Computed values

The recoil ejection of Si(NH2) from the surface of rearranged form of α-cristobalite SiO2(101) with NH2 (kick along the outward normal to the group Si(NH2) as a whole, which has 3 Si-O bonds to the surface and whose Si lies 2.35 Å below the highest atom, 1.63 nm² cell at 0 K, one trajectory after a recoil of 25.7 eV) was studied in r2SCAN molecular dynamics, where its vertical displacement of Si(NH2) at 5.1 fs equals 0.530 Å, its vertical displacement of Si(NH2) at 10.35 fs equals 1.02 Å, its vertical displacement of Si(NH2) at 16.9 fs equals 1.53 Å, its vertical displacement of Si(NH2) at 24.75 fs equals 2.04 Å, its vertical displacement of Si(NH2) at 33.48 fs equals 2.53 Å and its vertical displacement of Si(NH2) at 43.61 fs equals 3.04 Å.